Simulation summary

We ran LDA on cubic double perovskite Sr2MnWO6 (remark: doubtful) and found that its formation enthalpy is -2.83 eV atom⁻¹.